## reaction Co(CH2CHCH2)(CO)3(g) + 2 SiH2I2(g) → CoSi2(s) + 3/2 C2H2(g) + 3 CO(g) + 3 H2(g) + 2 I2(g)
r2SCAN+rVV10//rev-vdW-DF2 results
remark: this method missed its lab check, putting depositions too far uphill
reaction energy without zero-point or thermal corrections: 7.53 eV
free energy change of the reaction at 200 °C, 1 bar of each gas: 3.02 eV
free energy change of the reaction at 300 °C, 1 bar of each gas: 2.20 eV
free energy change of the reaction at 400 °C, 1 bar of each gas: 1.38 eV

## amorphous InGaZnO4, Zn atom (with a share of the trapped electrons; neighbours O at 2.01, 2.09, 2.30 and 2.31 Å; nearest metal Ga at 2.40 Å; 1.72 Å from the defect) at an O vacancy holding one H (charge -1; as H on metal; the missing O was bonded to 1 In, 1 Ga and 1 Zn; nearest metals Ga at 1.7 Å, Zn at 1.7 Å, In at 2.4 Å, Ga at 2.6 Å and In at 2.9 Å)
r2SCAN results
remark: a learned potential made the glass; it may ionize in a larger cell; metals trap two of the electrons, and in HSE06 such forms are almost never as stable as charge +1
gain ΔN_s in sphere-integrated s-state occupation, referenced to the same atom in the defect-free system: 0.08

## otherwise clean InAs(001)-β2(2×4), reaction C2H5* + H* → C2H6(g) (recombinative desorption) at a threefold atom at the trench's edge and the dimer atom that it bears (In-C2H5 and As-H), 2.96 nm² cell
HSE06-D3(BJ)//r2SCAN+rVV10 results
remark: not checked against measurements
reaction energy ΔE_r to the isolated products: -0.19 eV
surface reaction energy excluding product desorption: -0.56 eV
desorption energy of the gas-phase product: 0.37 eV

## perovskite-phase BaZrO3 with 1 lanthanum and 1 sodium co-substituted for barium in every 8 formula units, lowest arrangement found, stress-free, space group P-4m2, pseudocubic axes a ≤ b ≤ c
LDA results
remark: the same calculation in PBEsol on the r2SCAN+rVV10 structure missed its lab check
a-axis high-frequency permittivity ε_∞: 4.91
bb component of the electronic dielectric tensor: 4.91
clamped-ion dielectric constant in the c direction: 4.92

## reaction ZrHCpCl2* + H* → ZrCpCl2* + H2* on Al-terminated D023-ZrAl3(110)
harmonic transition-state theory on optB88-vdW//rev-vdW-DF2 results
remark: the same calculation in rev-vdW-DF2 missed its lab check on barriers; a lower minimum lies just before the saddle
log10 of the forward rate coefficient in s⁻¹ per surface site at 200 °C, for unit coverages of the reactants: -2.1
log10 of the forward rate coefficient in s⁻¹ per surface site at 300 °C, for unit coverages of the reactants: 0.7
log10 of the forward rate coefficient in s⁻¹ per surface site at 400 °C, for unit coverages of the reactants: 2.7

## the reaction Ru(EtCp)(dmpd)* → Ru(cyclo[C(CH2CH3)CCHCHCH])(dmpd)* + H* on Ru(10-15), dmpd: 2,4-dimethylpentadienyl
optB88-vdW//rev-vdW-DF2 results
remark: the same calculation in rev-vdW-DF2 missed its lab check; the barrier may be far too high, as the path may not begin at the reactant's lowest pose; no saddle, as the path falls straight to the products
E_a along the proposed path (from the adsorbed reactant): 0.46 eV
maximum energy along the proposed reaction path, relative to the gas-phase reactant: -3.71 eV

## zirconium orthosilicate [I41/amd, tetragonal], silicon-site rhenium, in the growth that favours it most, with chemical potentials relative to the elements of -0.71 eV for Re and -5.08 eV for Si
r2SCAN with HSE06 band edges results
remark: not checked against measurements
defect formation energy of the -3 charge state for E_F at the valence band edge: 19.29 eV
formation energy for E_F in the middle of the band gap: 2.83 eV

## cubic yttrium(III) oxide, germanium-vacancy pair (Ge_Y–V_O), charge 0, spin 1/2, on the Y site with 6 O at a mean 2.28 Å, about C1 symmetry, nucleus: Ge with 2 O at 1.92 Å, part of the defect and with the most spin
HSE06 results
remark: this charge is never the stable one; the isotropic part lacks core polarization
⁷³Ge principal hyperfine coupling constant of smallest magnitude: -197 MHz
⁷³Ge principal hyperfine coupling constant of intermediate magnitude: -200 MHz
principal component of A(⁷³Ge) with the largest absolute value: -250 MHz

## amorphous HfO2 on an amorphous In3GaZn2O8 substrate, O atom (bonded to 1 Zn at 1.98 Å and 3 Hf at 2.06 to 2.55 Å; 2.1 Å from the defect's centre; 1.8 Å into the amorphous HfO2 from the interface) at an O vacancy (charge 0; 0.1 Å into the amorphous HfO2 from the interface) in a stack
r2SCAN ΔSCF on HSE06 geometries results
remark: atoms' shifts narrowly missed their lab check; one small model of the interface
oxygen 1s binding energy minus its average over the interior of the amorphous HfO2 lacking the defect: 0.15 eV

## interfacial C in the Ir(111)/N-TiN(111) coincidence interface (N-terminated TiN), one solute atom per 1.02 nm², matched at 16:13 surface cells, rotated by 13.9°, TiN strained by 0.8% and 0.8%
r2SCAN results
remark: not checked against measurements; an idealized interface, with no sites tried inside the TiN
segregation energy at the most stable site, relative to an interstitial site in bulk Ir (negative = favorable segregation): -2.02 eV

## a Ga vacancy near the interface of Al2O3 on As-terminated In0.5Ga0.5As(001), 5.4 Å into the In0.5Ga0.5As from interface 2, the lower As-terminated (001) face of In0.5Ga0.5As against Al2O3, at a site bonded to 4 As
HSE06 results
remark: one site in one model; one charge is only metastable; this method missed its lab check
vertical CTL from q = -2 to q = -3 with respect to the In0.5Ga0.5As VBM: 1.01 eV
reorganization energy in the final charge state, q = -2 → -3: 0.37 eV
vertical CTL from q = -3 to q = -2 with respect to the In0.5Ga0.5As VBM: 0.45 eV
reorganization energy in the final charge state, q = -3 → -2: 0.19 eV
ΔQ (-2/-3): 6.1 amu^½ Å

## adsorbate-free anatase TiO2(101), band of the Mo-O stretch of O bonded to Mo (one mode per cell) at the reacting site after the step MoO2Cl* → MoO2* + Cl* (earlier: MoO2Cl2 dissociates at its bond to Cl), 1.2 nm² cell
r2SCAN+rVV10 results
remark: not checked against measurements; the product may have lower forms
integrated IR absorption intensity per cell, polarised along the surface normal: 75 km/mol

## N-on-O substitutional defect near the amorphous Al2O3/amorphous InGa3Zn2O8 heterointerface, 1.8 Å into the amorphous Al2O3 from interface 1, at a site bonded to 2 Al + 1 Ga
r2SCAN results
remark: one site in one model; the same calculation in HSE06 missed its lab check
(0/-1) charge transition level above the a-InGa3Zn2O8 VBM: 1.63 eV

## polar orthorhombic (Pca21) HfO2 with N on 3.12% of the anion sites and compensating vacancies on 1.56% of the O sites, (001) film at -2% biaxial strain, Hf32O61N2 cell, uniform polarization reversal with oxygen crossing the cation planes, through Pbcm
r2SCAN+rVV10 results
remark: this method missed its lab check; real films switch at far lower fields
E_c,int from the path's maximum slope, forward direction: 22.0 MV/cm
intrinsic E_c from the steepest slope of the path (backward): 20.7 MV/cm

## MgZnO2:Mo (Pmc2₁, No. 26) with Mo substituting for 3.12% of the Mg (6.6×10²⁰ cm⁻³), ordered alloy, periodic array of neutral dopants, at the undoped r2SCAN lattice, site symmetry 1, no spin-orbit coupling
LAK on r2SCAN geometries results
remark: the same calculation in HSE06 missed its lab check; another form is close in energy, and other methods may prefer it
computed change in E_g with doping (host-like valence edge to host-like conduction edge): 0.012 eV

## a 4-atom Mg cluster on α-cristobalite SiO2(101) with 4.9 single silanols per nm², lowest form found, unreacted with the surface
PBEsol results
remark: the same calculation in r2SCAN+rVV10 missed its lab check
cluster binding energy per atom vs. separated adatoms on the surface (positive = bound): 0.46 eV
excess energy per atom relative to the bulk metal: 1.07 eV
E_b/n relative to isolated gas-phase atoms (positive = bound): 0.64 eV
E_frag (2 + 2 atoms, fragments adsorbed): 1.54 eV

## wurtzite AlN [P63mc], B on Al's site next to Si on Al's site, charge +1, C1 symmetry, atom: the defect's B, with 3 N as neighbours
r2SCAN results
Einstein frequency along the stiffest axis (all other atoms fixed): 780 cm^-1
Einstein wavenumber along the intermediate principal axis (all other atoms fixed): 776 cm^-1
Einstein wavenumber along the softest principal axis (all other atoms fixed): 534 cm^-1

## clean β-Ga2O3(010) slab, C atom (in C4H12NSi; bonded to 3 H and Si; one of 2 alike) of reacted SiMe2(NMe2)2 (split into C4H12NSi (on Ga and O) and C2H6N (on Ga)), coverage 0.73 per nm²
r2SCAN ΔSCF on r2SCAN+rVV10 geometries results
remark: its lab check passed, but had no case like this; the surface is metastable, as it has a lower form; other products may be lower
C 1s binding energy (referenced to the vacuum level of the adsorbate-free surface, calibrated to one measured line): 290.45 eV

## initially bare MgO(100), then modified (O replaced by 2 F: 11.4 per nm²), recoil ejection of Mg from the surface, kick along the outward normal to the Mg atom, which has 5 Mg-F bonds to the surface and lies 0.45 Å below the highest atom, 1.41 nm² cell at 0 K, one trajectory after a recoil of 15.9 eV
r2SCAN molecular dynamics results
change in potential energy ΔU at t = 4.84 fs: 0.69 eV
change in potential energy ΔU at t = 9.85 fs: 2.25 eV
change in potential energy ΔU at t = 14.33 fs: 4.27 eV
change in potential energy ΔU at t = 20.39 fs: 6.89 eV
change in potential energy ΔU at t = 27.55 fs: 8.90 eV
change in potential energy ΔU at t = 34.56 fs: 9.97 eV

## Mo(110) with one threefold-site O atom per two top-layer Mo atoms (2×1 periodicity), surface O atom (bonded to 3 Mo, and to Ti of the adsorbate; 0.1 Å above the adsorbate-free surface's top heavy atom; one of 2 alike) beside intact adsorbed Ti(NMe2)4, coverage 0.89 per nm²
r2SCAN+rVV10 results
remark: at best metastable, as a reacted form is lower
min. O-Mo bond distance: 2.05 angstrom
maximum bond distance r_max(O–Mo): 2.18 angstrom
O–Ti bond length to the adsorbate: 2.30 angstrom

## Re-doped Σ3 (112)[1-10] symmetric tilt grain boundary of fcc Cu, one solute atom per 0.63 nm²
PBEsol results
remark: only its sign in r2SCAN was checked against measurements
Rice-Wang ΔW_sep per solute, no solute migration to a better surface site after cleavage (< 0 embrittling): 0.85 eV

## Ta(N(CH3)2)5(NH3) adsorbed on N-terminated ε-TaN(10-11)
rev-vdW-DF2 results
remark: some starts fell apart, so it may be short-lived
net atoms-in-molecules (AIM) charge of the adsorbate: 0.02 e

## m-zirconium oxide, carbon-carbon pair (C_O–C_O), charge +1, spin 1/2, on the O site with 3 Zr at a mean 2.09 Å and the O site with 3 Zr at a mean 2.09 Å, about C1 symmetry, nucleus: Zr with 6 O at 2.06 to 2.22 Å and 1 C at 2.38 Å, 2.38 Å from the atom with the most spin
HSE06 results
remark: not checked against measurements
⁹¹Zr nuclear quadrupole coupling constant (NQCC): -48.5 MHz
electric field gradient asymmetry parameter: 0.39

## (2 3 1) antiphase domain boundary with translation vector 1/2[1 -1 1] in ScAl with the CsCl structure
PBEsol + Landauer transport results
remark: the same calculation in r2SCAN missed its lab check on pure metals' clean boundaries
areal resistance: 3.14 fΩ m²
mean electron reflectivity: 54.6 %
Landauer conductance per unit area: 0.1735 ×10¹⁵ S/m²